Crystal, Space group, Method, Remark, Result
La8GeP5, I-4, r2SCAN, -, ρ 5.93 g/cm3; decomposition energy (negative if stable) 42 meV per atom; energy of cohesion 5.17 eV per atom; electronic DOS g(EF) 0.97 per eV per atom
C2/c Ta2O5(100) on Pbcm TlF(100), -, r2SCAN+rVV10 with HSE06 band edges, -, valence band offset (Ta2O5 relative to TlF) -0.800 eV; conduction band offset (Ta2O5 relative to TlF) 0.392 eV
"NaInSe2(10-14)/Zn2SnO4(100) [spinel (110)], fit 2", -, r2SCAN+rVV10, -, interfacial work of separation 1.15 J m-2; closest atomic contact across the interface 2.26 Å; interface dipole Δ 0.211 eV
Pnma MoO3(100) on P-4m2 InGaSb2(100) [zincblende (110)], -, r2SCAN+rVV10 with HSE06 band edges, -, valence band offset (MoO3 relative to InGaSb2) -2.55 eV; conduction band offset (MoO3 relative to InGaSb2) 0.542 eV
ScSe(100) contact to YInO3(10-10), -, r2SCAN+rVV10 with HSE06 band edges, this method failed a lab check: a barrier's change between two metals on one substrate, n-type SBH -0.0647 eV; p-type SBH 3.64 eV
AlB2-type YSi2(10-10)/Sc2Te3(001), -, r2SCAN+rVV10, this method failed a lab check: work of separation, interfacial work of separation 0.700 J m-2
"InAs(110)/MoO3(100), fit 2", -, r2SCAN+rVV10, -, interfacial work of separation 0.280 J m-2; closest atomic contact across the interface 1.80 Å; interface dipole Δ -2.30 eV
"Na(100)/Co2MnGa(100), fit 2", -, r2SCAN+rVV10, -, interfacial work of separation 1.18 J m-2; closest atomic contact across the interface 3.02 Å; work function of Na minus that of Co2MnGa -1.73 eV